DFT results

* MgMnRu4Ga2 (P4/mmm), at 2.5 GPa: r2SCAN+rVV10 DOS near E_F (about ±0.2 eV) 0.694 states/eV per atom, spin polarisation of the electronic states near the Fermi level 30.42 %, largest atomic spin magnetic moment 3.070 Bohr magnetons
* AlAuB4 (P6/mmm): PBEsol DOS near E_F (about ±0.2 eV) 0.141 states/eV per atom